Calculated properties

* tetragonal AlAs₃In₂ (I-4m2): PET-OMAD-S (machine-learned potential) bulk modulus 58 GPa
* tetragonal BaMo₂O₈Pb (I-4): LDA volume 14.8 Å³/atom